Calculated properties

Formula, Symmetry, System, Functional, Remark, Result
VSi₂, P6₂22, "off-stoichiometric, +0.2 at.% Si", r2SCAN + dilute-defect thermodynamics, this method missed its lab check on diffusion in compounds, "Q_eff (Si vacancy, ∥ c, 300 °C), formation plus migration 4.02 eV; apparent activation energy for diffusion parallel to c by the Si interstitial mechanism at 300 °C, formation and migration energies combined 4.37 eV; Q_eff (V interstitial, ∥ c, 300 °C), formation plus migration 9.03 eV"
CaSi, Cmcm, "off-stoichiometric, +0.2 at.% Ca", PBEsol + dilute-defect thermodynamics, the same calculation in r2SCAN missed its lab check on diffusion in compounds; a lower path may exist, "E_a,eff(V_Si, ∥b, 300 °C), formation + migration 3.78 eV; effective activation energy for diffusion along b via the Ca antisite-vacancy pair at 300 °C (formation + migration) 3.09 eV; effective activation energy for diffusion along b via the Si antisite-vacancy pair at 300 °C (formation + migration) 8.15 eV; effective E_a of diffusion by the divacancy mechanism at 300 °C, b direction, sum of formation and migration energies 4.90 eV; Q_eff for Ca interstitial-mediated diffusion, ∥ b, 300 °C (E_f + E_m) 3.68 eV; Q_eff for Si interstitial-mediated diffusion, ∥ b, 300 °C (E_f + E_m) 4.07 eV"
TiSi, Pnma, "off-stoichiometric, +0.2 at.% Si", RPBE + dilute-defect thermodynamics, the same calculation in r2SCAN missed its lab check on diffusion in compounds, "E_a^eff (V_Si, a axis, 300 °C), formation + migration 6.35 eV; E_a^eff (V_Ti, a axis, 300 °C), formation + migration 3.76 eV; effective E_a of diffusion by the divacancy mechanism at 300 °C, a direction, sum of formation and migration energies 5.21 eV; apparent activation energy of a-axis diffusion by the Si interstitial mechanism at 300 °C, including defect formation and migration 3.02 eV"
Ta₂Si, I4/mcm, "off-stoichiometric, +0.2 at.% Ta", PBEsol + dilute-defect thermodynamics, the same calculation in r2SCAN missed its lab check on diffusion in compounds; a lower path may exist, "Q_eff(V_Si, ⟂ c, 300 °C) = E_f + E_m 7.29 eV; effective activation energy for diffusion in the basal plane via the Si antisite-vacancy pair at 300 °C (formation + migration) 12.26 eV; effective activation energy for diffusion in the basal plane via the Ta antisite-vacancy pair at 300 °C (formation + migration) 6.27 eV; effective activation energy for Si interstitial-mediated diffusion in the basal plane at 300 °C (formation + migration) 9.26 eV"
TiSi₂, Fddd, "0.2 at.% excess Si, axis setting a < b < c", RPBE + dilute-defect thermodynamics, the same calculation in r2SCAN missed its lab check on diffusion in compounds, "Q_eff (Si vacancy, ∥ c, 300 °C), formation plus migration 3.94 eV; Q_eff (Ti vacancy, ∥ c, 300 °C), formation plus migration 4.00 eV; apparent activation energy for diffusion parallel to c by the Si interstitial mechanism at 300 °C, formation and migration energies combined 1.70 eV; apparent activation energy for diffusion parallel to c by the Ti interstitial mechanism at 300 °C, formation and migration energies combined 6.53 eV"
Pd₂Si, P6̄2m, "off-stoichiometric, +0.2 at.% Pd", RPBE + dilute-defect thermodynamics, "the same calculation in r2SCAN missed its lab check on diffusion in compounds; a lower path may exist; the crystal distorts easily, so it may depend on the cell", "Q_eff(V_Si, ⟂ c, 300 °C) = E_f + E_m 2.23 eV; effective activation energy for diffusion in the basal plane via the Si antisite-vacancy pair at 300 °C (formation + migration) 4.98 eV; effective activation energy for Si interstitial-mediated diffusion in the basal plane at 300 °C (formation + migration) 4.30 eV"